{"formula": "orthorhombic In2Pt2Sc", "sg": "Pmmn", "xc": "r²SCAN", "phonon-limited resistivity at 300 K along the best direction in r2SCAN [μΩ cm]": 19.84}
{"formula": "orthorhombic Hg3Te2Se", "sg": "Imm2", "xc": "r2SCAN+rVV10", "shear modulus [GPa]": 13, "Young's modulus [GPa]": 36}
{"formula": "tetragonal Ga8NiSc2", "sg": "P4/mmm", "xc": "r²SCAN", "shear modulus [GPa]": 46, "Young's modulus [GPa]": 119}
{"formula": "monoclinic Zn2HgTe3", "sg": "Cc", "xc": "AMSET without the carriers' screening of phonons (r2SCAN's bands fitted to HSE06's, with spin-orbit coupling)", "share of polar phonons in the pure crystal's scattering of holes at 600 K [%]": 94, "ratio of the best axis's peak power factor with holes at 600 K by AMSET to the worst axis's at that doping": 1.1, "peak power factor with holes at 600 K by AMSET along the best axis [μW/(cm K²)]": 12.5, "conductivity with 10¹⁹ holes per cm³ at 600 K by AMSET [S/cm]": 42, "mobility with 10¹⁹ holes per cm³ at 600 K by AMSET [cm²/(V s)]": 26}